Computed values

| Compound | Space group | Case | Functional | Result |
|---|---|---|---|---|
| Pb3Sn2O7 | R-3c, rhombohedral | - | SCAN0 | computed smallest direct gap 4.282 eV |
| Y2CI2 | P-3m1, trigonal | - | rev-vdW-DF2 | computed smallest direct gap 0.829 eV |
| CH3F | P2_1/c, monoclinic | - | GW (G₀W₀@r²SCAN) | computed smallest direct gap 11.67 eV |
| HfZrPtS6 | Cm | on the lattice of HfZrPtSe6 | HSE06 | computed smallest direct gap 2.135 eV |
| Cd8SeS3Te4 | Pm, monoclinic | at 4 GPa | HSE12s | computed smallest direct gap 0.977 eV |
| Pb2YSbO6 | Fm-3m, cubic | on the lattice of Ba2YSbO6 | PBEsol | computed smallest direct gap 2.280 eV |
| MgPb4SSe4 | I4/m, tetragonal | - | HSE06 | computed smallest direct gap 1.518 eV |
| Pb3MoO6 | C2/m | - | HSE06 | computed smallest direct gap 1.977 eV; median energy of the optical transitions 5.937 eV |
| KHg2Cl5 | Immm | - | HSE06 | computed smallest direct gap 2.468 eV |
| C4H10Se | P1, triclinic | +1.5% biaxial strain in the (010) plane | HSE06+D3 | computed smallest direct gap 4.826 eV; hole mass (harmonic mean over directions) 4.029 m_e; energy relative to the unstrained cell 0.147 meV/atom; mean in-plane stress, positive in tension 0.048 GPa |
| CsRbLa2O4 | P-6m2, hexagonal | -3% uniaxial strain along [1-100], other dimensions held | HSE06 | computed smallest direct gap 4.409 eV; median energy of the optical transitions 10.74 eV; energy relative to the unstrained cell 9.991 meV/atom; uniaxial stress, positive in tension -5.072 GPa |
| TlSbF6 | R-3m | started as C2/m | HSE06 | computed smallest direct gap 6.152 eV; shear modulus (Hill average) 5.41 GPa; Young's modulus (Hill average) 14.49 GPa; elastic constant C11 26.73 GPa; elastic constant C12 15.04 GPa; elastic constant C13 8.75 GPa |